Calculated properties

Sr4Zr3O10 (Fmm2) | r²SCAN, of the electrons alone, at long wavelengths | birefringence: 0.011 | refractive index: 2.009
Pt2MnSi (Pmmm) | r²SCAN | formation energy: -0.53 eV per atom
ordered Hf0.75Zr0.25O2 (P2) | r²SCAN | magnetic moment: 0.00 μB per atom
Ba2CuScO4 (P4/mmm) | r²SCAN+U+rVV10 | formation energy: -2.88 eV per atom
Ba3Au2O (Cmcm) | r²SCAN+rVV10 | formation energy: -1.38 eV per atom
MgNiIr (Imma) | r²SCAN | shear modulus: 77 GPa | Young's modulus: 202 GPa
GaAlO3 (Pna21) | DD-RSH-CAM with spin-orbit coupling | calculated excess of the least direct gap over the band gap by DD-RSH-CAM: 0.00 eV
BaPd3Sb (Imma) | r²SCAN | formation energy: -0.70 eV per atom